DFT results

| Crystal | Symmetry | Case | Theory | Mean radial displacement of the defect's first coordination shell (positive outward) [Å] | max. displacement of host atoms [Å] |
|---|---|---|---|---|---|
| Hf6Fe5Ni | Immm | Hf(Fe)⁰ (site 2 of 3), 24-atom cell | DFT (r2SCAN) | 0.094 | 0.102 |
| Ca3YIn12 | P4/mmm | neutral In vacancy (site 2 of 5), 32-atom cell | DFT (r2SCAN) | -0.081 | 0.318 |
| VHfNbC3 | P3m1 | neutral Hf vacancy, 24-atom cell | DFT (r2SCAN) | 0.040 | 0.162 |
| Zn4SeTe3 | Pmm2 | neutral Te vacancy (site 2 of 2), 32-atom cell | hybrid DFT (HSE06) | -0.099 | 0.870 |